We ran ωB97M-V/SMD//B3LYP-D4 on the second transition state in the aqueous cleavage of the Si-Si bond of SiH(OSiH3)(SiH3)-SiH3 (a cluster model of silicon's native oxide) by water (helped by NH3) (3 further explicit waters, etchant at 1 mol/L, associative path; at this point: Si-Si breaks) and found that its WBI of the Si–Si bond to the leaving group is 0.38, its partial charge on the central Si from IAO population analysis is 1.08 e and its intrinsic atomic orbital (IAO) charge of the departing silicon is -0.15 e.